FeCo2NiPd4 [Pm] by MACE-MPA-0 (machine-learned potential) -> cell volume per atom 13.6 Å³ per atom
ordered CoGa0.5Al0.5 [P4/mmm], (110) surface plane, 6.1 Å thick film by PBE -> surface energy σ 1.81 J m⁻²
LaYN2 [P4/mmm] by r2SCAN -> mixing energy relative to LaN and YN in the Fm-3m structure 92.85 meV per atom
ordered Ta0.5Nb0.5S2 [P-6m2], phosphorus replacing sulfur (P_S) (next to 3 Ta), 1 of 16 replaced by PBE+D3(BJ) -> a 3.302 Å, lattice parameter c 11.42 Å, average bond length at the dopant site (3 nearest neighbors) 2.478 Å, relative change in volume per atom -1.514 %